Crystal  Space group  System  Functional  Result
monoclinic GdH₂O₂Cl  P2₁/m, no. 11  La on the Gd site, 1/4 substitution  hybrid DFT (HSE06)  calculated widest band gap in the vicinity of the Fermi level 6.210 eV; calculated occupied-unoccupied gap 6.210 eV; M_tot per cell 21 μB; highest spin magnetic moment among all atomic sites 6.950 μB
tetragonal PtPd₄Ni₄  I4/mmm, no. 139  -  PBEsol+DMFT  highest long-lived on-site d-electron moment in the paramagnetic (PM) phase 0.568 μB; highest instantaneous on-site magnetic moment of the d electrons 1.058 μB
tetragonal BaRh₂Ge₂ (101)  I4/mmm, no. 139  11.8-Å-thick slab  PET-OMAD-S (machine-learned potential)  surface energy σ 1.19 J/m^2
rhombohedral HfSeH₂  R-3m, no. 166  two-dimensional crystal, 2-layer-thick film  TASK  EA 4.35 eV